First-principles data

We ran HSE06@PBE on a neutral silicon monovacancy in Zn$_{2}$SiO$_{4}$ (space group I$\bar{4}$2d, No. 122) (cell size N$_{atoms}$ = 28) and found that its computed energy of the lowest unoccupied state relative to the highest occupied state is 1.987 eV, its total spin moment per cell is 4 Bohr magnetons and its largest local magnetic moment (spin contribution) is 0.479 Bohr magnetons.
We ran DFT-PBEsol on the neutral helium interstitial in ordered Ga$_{0.5}$Al$_{0.5}$Sb (space group P3m1, No. 156) (cell size N$_{atoms}$ = 36) and found that its computed energy of the lowest unoccupied state relative to the highest occupied state is 0.168 eV.
We ran PBE+D3(BJ) on Pb substituting for Ga (site 3 of 3) in InGa3Se4 (space group P3m1) (1 in 12) (remark: doubtful: the moment doesn't fit the electron count, so bands are partly filled on this k-mesh) and found that its computed energy of the lowest unoccupied state relative to the highest occupied state is 0.000 eV.
When WMoSi4 (space group P2) is calculated with DFT-r2SCAN, the computed energy of the lowest unoccupied state relative to the highest occupied state is 0.043 eV.
When a chlorine-on-sulfur substitution (site 2 of 3) in WMoS$_{3}$Se (space group P3m1, No. 156) (16.7% Cl-doped) is calculated with DFT-PBEsol, the computed energy of the lowest unoccupied state relative to the highest occupied state is 0.000 eV.
We ran DFT (LDA) on ordered Sn$_{0.5}$Ge$_{0.25}$Si$_{0.25}$ (space group P$\bar{4}$m2, No. 115) and found that its computed energy of the lowest unoccupied state relative to the highest occupied state is 0.000 eV.
When a chlorine-on-oxygen substitution (1-fold site) in α-CoSO$_{4}$ (site fraction 1/24) is calculated with DFT-PBEsol, the computed energy of the lowest unoccupied state relative to the highest occupied state is 0.106 eV.
When a neutral selenium monovacancy (site 2 of 2) in PtSSe (space group P3m1, No. 156) (cell size N$_{atoms}$ = 24) is calculated with DFT-PBE, the computed energy of the lowest unoccupied state relative to the highest occupied state is 0.000 eV.
When a neutral arsenic monovacancy (site 3 of 3) in Ga$_{2}$Al$_{3}$As$_{3}$Sb$_{2}$ (space group Cm, No. 8) (cell size N$_{atoms}$ = 30) is calculated with DFT (LDA), the computed energy of the lowest unoccupied state relative to the highest occupied state is 0.000 eV.
We ran HSE03 on an arsenic-on-selenium substitution in Sn$_{4}$S$_{5}$Se$_{2}$Te (space group Cm, No. 8) (site fraction 1/4) and found that its computed energy of the lowest unoccupied state relative to the highest occupied state is 0.000 eV.
We ran DFT-HSE06 on a neutral W vacancy in 2H-WS2 (space group P63/mmc) (24-atom cell) and found that its computed energy of the lowest unoccupied state relative to the highest occupied state is 0.194 eV.
We ran DFT-PBEsol on an oxygen-on-nitrogen substitution in spinel Sn$_{3}$N$_{4}$ (12.5% O-doped) and found that its computed energy of the lowest unoccupied state relative to the highest occupied state is 0.000 eV.
When a neutral cesium monovacancy in Cs$_{2}$AgBiF$_{6}$ (space group Fm$\bar{3}$m, No. 225) (cell size N$_{atoms}$ = 30) is calculated with DFT-HSE06, the computed energy of the lowest unoccupied state relative to the highest occupied state is 0.000 eV.
We ran PBE+D3(BJ) on BiSb$_{3}$Se$_{3}$Te$_{3}$ (space group P1, No. 1) and found that its computed energy of the lowest unoccupied state relative to the highest occupied state is 0.161 eV.
We ran rVV10 on an arsenic-on-tellurium substitution (site 3 of 3) in ordered MoS$_{0.5}$Te$_{1.5}$ (space group P3m1, No. 156) (site fraction 1/12) and found that its computed energy of the lowest unoccupied state relative to the highest occupied state is 0.000 eV.
We ran DFT-HSE06 on a neutral manganese antisite on the nickel site in MnNiF$_{4}$ (space group Cmmm, No. 65) (cell size N$_{atoms}$ = 24) and found that its computed energy of the lowest unoccupied state relative to the highest occupied state is 4.281 eV, its total spin moment per cell is 9 Bohr magnetons and its largest local magnetic moment (spin contribution) is 4.193 Bohr magnetons.
We ran RPBE+D3 on a neutral arsenic monovacancy in a sheet of BAs (cell size N$_{atoms}$ = 32) and found that its computed energy of the lowest unoccupied state relative to the highest occupied state is 0.450 eV.
When a chlorine-on-sulfur substitution (site 2 of 4) in ordered Sn$_{0.5}$Ge$_{0.5}$S$_{2}$ (space group P3m1, No. 156) (25% Cl-doped) is calculated with rev-vdW-DF2, the computed energy of the lowest unoccupied state relative to the highest occupied state is 0.000 eV.
When Be4TeO7 (space group F-43m) is calculated with HSE06@PBE, the computed energy of the lowest unoccupied state relative to the highest occupied state is 3.297 eV.
When the neutral carbon interstitial in hexagonal ZnSe (cell size N$_{atoms}$ = 36) is calculated with HSE06@PBE, the computed energy of the lowest unoccupied state relative to the highest occupied state is 1.079 eV.
When a bismuth-on-germanium substitution (site 2 of 2) in Ge$_{2}$Sb$_{2}$Te$_{5}$ (space group Cm, No. 8) (site fraction 1/8) is calculated with DFT-r2SCAN, the computed energy of the lowest unoccupied state relative to the highest occupied state is 0.000 eV.
When Al substituting for Zn in rock-salt ZnO (space group Fm-3m) (1 in 16) is calculated with DFT-PBE, the computed energy of the lowest unoccupied state relative to the highest occupied state is 0.000 eV.
We ran GFN1-xTB (tight binding) on a neutral Si vacancy (next to 4 Ge) in Ge7Si5 (space group P1) (36-atom cell) and found that its computed energy of the lowest unoccupied state relative to the highest occupied state is 0.000 eV.
We ran DFT-PBE on ordered InAs$_{0.5}$Sb$_{0.5}$ (space group R3m, No. 160) and found that its computed energy of the lowest unoccupied state relative to the highest occupied state is 0.000 eV.
We ran B3LYP on a phosphorus-on-oxygen substitution (next to 2 Ti) in tetragonal PbTiO$_{3}$ (+2% equibiaxial strain parallel to (001), P doping level 4.17%) and found that its computed energy of the lowest unoccupied state relative to the highest occupied state is 1.174 eV, its total spin moment per cell is 1 Bohr magnetons and its largest local magnetic moment (spin contribution) is 0.304 Bohr magnetons.
When a neutral phosphorus monovacancy (site 2 of 3) in In$_{4}$Al$_{2}$P$_{3}$Sb$_{3}$ (space group P3m1, No. 156) (cell size N$_{atoms}$ = 36) is calculated with DFT-PBEsol, the computed energy of the lowest unoccupied state relative to the highest occupied state is 0.000 eV.
We ran PBE+D3(BJ) on a neutral W vacancy (site 2 of 2) in MoW3S8 (space group Imm2) (24-atom cell) and found that its computed energy of the lowest unoccupied state relative to the highest occupied state is 0.101 eV.
When a tellurium-on-arsenic substitution (site 2 of 7) in In$_{6}$Ga$_{2}$PAs$_{7}$ (space group Pm, No. 6) (site fraction 1/14) is calculated with DFT-PBEsol, the computed energy of the lowest unoccupied state relative to the highest occupied state is 0.000 eV.
We ran rVV10 on a neutral sulfur antisite on the molybdenum site (next to 6 Se) in MoSSe (space group P$\bar{6}$m2, No. 187) (cell size N$_{atoms}$ = 24) (remark: doubtful: the moment doesn't fit the electron count, so bands are partly filled on this k-mesh) and found that its computed energy of the lowest unoccupied state relative to the highest occupied state is 0.000 eV.
We ran DFT (LDA) on a neutral tellurium antisite on the selenium site in ordered GaTe$_{0.75}$Se$_{0.25}$ (space group P3m1, No. 156) (cell size N$_{atoms}$ = 32) and found that its computed energy of the lowest unoccupied state relative to the highest occupied state is 0.249 eV.
We ran r²SCAN+rVV10 on a neutral W vacancy in WMoSTe3 (space group P-3m1) (36-atom cell) and found that its computed energy of the lowest unoccupied state relative to the highest occupied state is 0.000 eV.
When a bismuth-on-germanium substitution (site 2 of 15) in ordered Si$_{0.0625}$Ge$_{0.9375}$ (space group P3m1, No. 156) (2.22% Bi-doped) is calculated with DFT-PBEsol, the computed energy of the lowest unoccupied state relative to the highest occupied state is 0.000 eV.